Computed values

Formula, Symmetry, System, Theory, Remark, Result
monoclinic HfO2, -, "C in an interstitial position, net spin 0 μB at charge 0 and 1 μB at charge -1, in a metastable form at charge 0", r2SCAN meta-GGA, one charge is never the lowest (negative U); the host also self-traps holes; such energies were too low in their lab check, "vertical emission energy for radiative hole capture at charge state -1 1.51 eV; vertical excitation energy from the VBM to the defect level, initial charge state 0 4.34 eV"
4H-SiC, -, "substitutional Pd on the Si site, on the hexagonal site of Si, net spin 2 μB at charge 0 and 3 μB at charge -1", r2SCAN meta-GGA, such energies were too low in their lab check, "vertical luminescence energy for conduction-band electron capture, initial defect charge 0 1.12 eV; E_abs for electron photoemission to the conduction band from q = -1 (vertical) 1.63 eV; vertical emission energy for radiative hole capture at charge state -1 0.98 eV; vertical excitation energy from the VBM to the defect level, initial charge state 0 1.48 eV"
quartz (SiO2), No. 154, "substitutional Pd on the Si site, net spin 2 μB at charge 0 and 1 μB at charge -1, in a metastable form at charge -1", HSE06 hybrid DFT, the spin is unsure; a lower state was found; such energies were too low in their lab check, "vertical luminescence energy for conduction-band electron capture, initial defect charge 0 3.74 eV; E_abs for electron photoemission to the conduction band from q = -1 (vertical) 5.99 eV; vertical emission energy for radiative hole capture at charge state -1 1.83 eV; vertical excitation energy from the VBM to the defect level, initial charge state 0 4.08 eV"
Si, -, "complex formed by Ni in an interstitial position and a S substitutional, net spin 0 μB at charge +2 and 1 μB at charge +1", HISS, such values missed their lab check, "vertical luminescence energy for conduction-band electron capture, initial defect charge +2 0.61 eV; E_abs for electron photoemission to the conduction band from q = +1 (vertical) 1.03 eV; vertical emission energy for radiative hole capture at charge state +1 0.39 eV; vertical excitation energy from the VBM to the defect level, initial charge state +2 0.81 eV"